[DFT-LDA] Fe₂SSe in P4mm, isolated sheet, N = 2 layers (remark: doubtful): density of states N(E) averaged over approximately EF ± 0.2 eV = 0.618 states/eV per atom
[DFT (PBEsol)] GaInN₂ in Pmc2₁, (010) surface, 11.7 Å slab: γ_surf = 1.55 J m⁻²